Simulation summary

PET-OMAD-S (machine-learned potential) run on Ir finished: longitudinal speed of sound in a polycrystal = 5.675 km/s, transverse speed of sound in a polycrystal = 3.382 km/s, elastic Debye temperature = 462.1 K; vs experiment: longitudinal speed of sound = 5.416 km/s (cubic, 0 K), transverse speed of sound = 3.05 km/s (fcc), Debye temperature = 420 K (calorimetric, limit T to 0 K)